First-principles data

When AuCu3-type uranium trialuminide is calculated with BLYP, the spin magnetic moment μS on the uranium atom is 2.14 μ_B.
Measurements on URu2Si2 (I4/mmm) find an ordered moment of 0.03 μB (for U, approximate saturation moment). When URu2Si2 (I4/mmm) is calculated with r2SCANh, the spin magnetic moment μS on the uranium atom is 2.40 μ_B.